Simulation summary

Within PBEsol, the silver indium aluminum selenide Ag$_2$InAlSe$_4$ (space group Ama2, orthorhombic) is found to have a relative energy vs. I-4 ordering of 41.76 meV atom⁻¹.
Within LDA, GeHg$_2$Se$_4$ (space group Ama2, orthorhombic) is found to have a relative energy vs. I-4 ordering of 93.70 meV atom⁻¹.